Calculated properties

[r2SCAN+U+rVV10] NaMnBr₅ in No. 2: nearest-neighbour Mn–Br distance = 2.43 Å, nearest-neighbour Na–Br distance = 2.93 Å
[r2SCAN+rVV10] Ba₂TeSe₅ in No. 8: nearest-neighbour Se–Se distance = 2.43 Å, nearest-neighbour Te–Se distance = 2.59 Å, nearest-neighbour Ba–Se distance = 3.40 Å
[r²SCAN] MgNbGe in No. 129: nearest-neighbour Mg–Ge distance = 2.73 Å, nearest-neighbour Nb–Ge distance = 2.75 Å
[r2SCAN+U] Sr3LuFeO6 in R-3c: nearest-neighbour Fe–O distance = 2.06 Å, nearest-neighbour Lu–O distance = 2.23 Å, nearest-neighbour Sr–O distance = 2.51 Å
[r²SCAN] Cr2MnSnN in P4/mmm: nearest-neighbour Mn–N distance = 2.03 Å, nearest-neighbour Cr–N distance = 2.07 Å, nearest-neighbour Cr–Sn distance = 2.90 Å
[r2SCAN+rVV10] Tl3Sm2ErSe6 in C2/m: nearest-neighbour Er–Se distance = 2.84 Å, nearest-neighbour Sm–Se distance = 2.92 Å, nearest-neighbour Tl–Se distance = 3.28 Å
[r²SCAN] Nb₁₂NiIn₃ in No. 47: nearest-neighbour Nb–Nb distance = 2.44 Å, nearest-neighbour Nb–Ni distance = 2.83 Å, nearest-neighbour Nb–In distance = 2.91 Å
[r²SCAN] Ca4In3Ge in P4/mmm: nearest-neighbour Ca–Ge distance = 3.16 Å, nearest-neighbour Ca–In distance = 3.30 Å